## tetragonal aluminum phosphide in P4₂/mnm, No. 136, ε_biax = +3% in the (100) plane, all other strains zero
r2SCAN+D3(BJ)-ATM results
static relative permittivity: 9.6
experimental value: unstrained AlP (F-43m): static permittivity = 9.8 (300 K)